DFT results

Within HISS+SOC, the (11-20) facet of rhombohedral potassium lanthanum sulfide [R-3m] (12.7 Å thick layer) is found to have an electron affinity (EA) of 1.68 eV.
Within r2SCAN, Mo substituting for Ni in PdNiGe [P4/nmm] (1 in 8) is found to have a density of states within about 0.4 eV of the Fermi energy of 0.435 states/eV per atom.
A neutral vacancy on the tantalum sublattice in hexagonal TaRuGe [P-6m2] (36-atom host supercell, chemical potentials taken from the elemental phases) was studied in r2SCAN, where its formation enthalpy equals 2.93 eV.
Within PBEsol, a neutral vacancy on the nickel sublattice (next to 4 Fe, 2 Ni, 2 Pd and 4 Pt) in monoclinic Fe3Pt4PdNi4 [Pm] (24 atoms/cell) is found to have a density of states within about 0.4 eV of the Fermi energy of 0.934 states/eV per atom, a spin polarisation in the vicinity of the Fermi level of -48.14 %, a M_tot per cell of 27.03 μB and a largest local magnetic moment (spin contribution) of 3.163 μB.
Within PET-OMat-S (machine-learned potential), the (110) facet of cubic CuZnBi [F-43m] (4.4 Å thick layer) is found to have an E_surf of 0.27 J/m2.
Bismuth substituting for tin (site 1 of 3) in orthorhombic PdSn5 [Fmmm] (substituted fraction x = 1/20) was studied in LDA, where its ΔE_sub equals 0.08 eV.
Ruthenium substituting for iridium in tetragonal IrNi2Ge [P4/mmm] (substituted fraction x = 1/8) was studied in AM05, where its density of states within about 0.4 eV of the Fermi energy equals 0.951 states/eV per atom.
The (10-10) facet of hexagonal La3CoGa3Sn2 [P-62m] (19.2 Å thick layer) was studied in PBEsol, where its work function Φ equals 3.21 eV.
Within r2SCAN, a neutral Fe vacancy (site 1 of 4) in Fe4Co3PtNi2 [Amm2] (50-atom cell, from the pure elements) (remark: doubtful: it includes the strain energy of another functional's geometry) is found to have a formation enthalpy of 1.63 eV.
The (101) facet of tetragonal YMn2Ga4 [I4/mmm] (8.0 Å thick layer) was studied in r²SCAN+rVV10, where its net magnetic moment μ equals 1.06 μ_B/atom.
monoclinic BiSb3TeS5 [Pm] was studied in MACE-MPA-0 (machine-learned potential), where its volume per atom equals 29.3 Å^3/atom.
The (110) facet of monoclinic Sc4Ni2GaGe4 [C2/m] (3.8 Å thick layer) was studied in PBEsol, where its average nearest-neighbor distance equals 2.463 Å, its separation of the film's two opposite outermost atomic planes equals 2.310 Å and its shortest nearest-neighbor distance equals 2.302 Å.
Within RS-DDH, rhenium substituting for zinc in zinc blende ZnS [F-43m] (12.5% Re-doped) is found to have a calculated largest E_g near the Fermi energy of 1.211 eV, a calculated energy gap between occupied and unoccupied states of 0.000 eV, a M_tot per cell of 1 μB and a largest local magnetic moment (spin contribution) of 0.645 μB. Measurements on undoped ZnS (zincblende, F-43m) find a band gap of 3.7 eV (300 K).
tetragonal HfZr2Cu [P4/mmm] was studied in r2SCAN, where its density of states within about 0.2 eV of the Fermi energy equals 0.758 states/eV per atom and its mean carrier speed at the Fermi energy equals 2.859 10⁵ m/s.
Mn substituting for Hg in HgTe [F-43m] (1 in 16) was studied in PBEsol, where its ΔE_sub equals 0.46 eV.
The (010) facet of monoclinic In2Ga2As3Sb [Cm] (4.2 Å thick layer) was studied in HSEsol, where its electron affinity (EA) equals 3.49 eV.
Magnesium substituting for zinc (8-fold site) in cubic Ru9Zn7Sb8 [Fm-3m] (substituted fraction x = 1/7) was studied in PBEsol, where its ΔE_sub equals 0.61 eV.
Within rVV10, the (010) surface of SrSO3 [P21/m] (10.5 Å film) (remark: doubtful: it includes the strain energy of another functional's geometry) is found to have an E_surf of 0.78 J/m2.
Within PBEsol, yttrium substituting for scandium in cubic ScPdNi4 [F-43m] (substituted fraction x = 1/4) is found to have a ΔE_sub of 0.35 eV.
Within r²SCAN+SOC, yttrium substituting for indium in NaCl-type indium phosphide (substituted fraction x = 1/16) (remark: doubtful) is found to have a ΔE_sub of -2.98 eV.
The (100) facet of α-cristobalite germanium dioxide [P4_12_12] (7.5 Å thick layer) was studied in HSE06, where its electron affinity (EA) equals 4.00 eV.
Within r2SCAN, the (010) surface of Ir3B2 [Fdd2] (9.0 Å film) is found to have a density of states within about 0.2 eV of the Fermi energy of 0.588 states/eV per atom.
monoclinic Sc2Ni3Sn2 [Cm] was studied in PBEsol, where its volume per atom equals 16.4 Å^3/atom.
Cadmium substituting for indium in cubic AgInSn [F-43m] (substituted fraction x = 1/8) was studied in PBEsol, where its ΔE_sub equals 0.08 eV.